Relaxed structures from a DFT study of the reaction SiH2I2* → SiHI2* + H* on Si-terminated tetragonal MoSi2(112) precovered with 6.5 Br per nm²

They can include metastable forms and reference structures, such as a clean host or a free molecule. Learned potentials proposed many of the starting structures, and made any amorphous part.

A slab (Br8Mo24Si60), relaxed in rev-vdW-DF2 with the first 48 atoms held:
92
Lattice="12.8556 0 0 -3.222 9.6417 0 0 0 27.5" pbc="T T F"
Si 3.178 3.18 6
Si 9.606 3.18 6
Si -0.039 6.394 6
Si 6.389 6.394 6
Si 3.172 9.608 6
Si 9.6 9.608 6
Si 5.609 2.397 6.673
Si 12.036 2.397 6.673
Si 2.392 5.611 6.673
Si 8.82 5.611 6.673
Si -0.825 8.825 6.673
Si 5.603 8.825 6.673
Mo 1.581 1.583 7.321
Mo 8.009 1.583 7.321
Mo 4.793 4.797 7.321
Mo 11.22 4.797 7.321
Mo 1.576 8.011 7.321
Mo 8.004 8.011 7.321
Si 3.982 0.769 7.968
Si 10.41 0.769 7.968
Si 0.765 3.983 7.968
Si 7.193 3.983 7.968
Si 3.977 7.197 7.968
Si 10.404 7.197 7.968
Si 3.196 3.199 8.641
Si 9.624 3.199 8.641
Si -0.02 6.413 8.641
Si 6.407 6.413 8.641
Si 3.191 9.627 8.641
Si 9.619 9.627 8.641
Mo 5.597 2.385 9.289
Mo 12.024 2.385 9.289
Mo 2.38 5.599 9.289
Mo 8.808 5.599 9.289
Mo -0.836 8.813 9.289
Mo 5.591 8.813 9.289
Si 1.57 1.571 9.937
Si 7.997 1.571 9.937
Si 4.781 4.785 9.937
Si 11.209 4.785 9.937
Si 1.564 7.999 9.937
Si 7.992 7.999 9.937
Si 4 0.787 10.609
Si 10.428 0.787 10.609
Si 0.784 4.001 10.609
Si 7.212 4.001 10.609
Si 3.995 7.215 10.609
Si 10.423 7.215 10.609
Mo 9.604 3.198 11.232
Mo 9.608 9.608 11.244
Mo 3.19 3.189 11.271
Mo -0.024 6.393 11.268
Mo 6.414 6.388 11.286
Mo 3.184 9.633 11.26
Si 5.625 2.399 11.861
Si 11.954 2.405 11.853
Si 2.409 5.606 11.858
Si 8.762 5.653 11.881
Si -0.883 8.829 11.874
Si 5.623 8.825 11.869
Si 8.043 1.611 12.6
Si -1.458 4.74 12.564
Si 1.656 1.547 12.657
Si 4.825 4.78 12.723
Si 1.611 8.009 12.697
Si 8.054 8.03 12.73
Mo 3.991 7.225 13.093
Mo 4.033 0.798 13.16
Mo 10.417 0.784 13.162
Mo 0.867 4.041 13.229
Mo -2.377 7.243 13.237
Mo 7.237 3.927 13.257
Si 3.275 3.15 13.843
Si 0.082 6.368 13.83
Si 6.299 6.656 13.838
Si 3.217 9.556 13.827
Si 9.577 4.821 13.967
Si -0.302 1.864 14.09
Si -0.472 8.69 14.31
Si 9.383 9.233 14.417
Si 5.752 2.219 14.485
Si 9.325 2.571 14.538
Si 2.757 5.51 14.462
Si 5.572 8.938 14.532
Br 6.764 5.227 15.627
Br 0.118 3.362 15.825
Br 10.213 6.18 15.811
Br 5.446 2.118 16.732
Br 2.703 5.619 16.726
Br 9.161 9.278 16.708
Br 9.18 2.612 16.803
Br 5.397 8.624 16.771
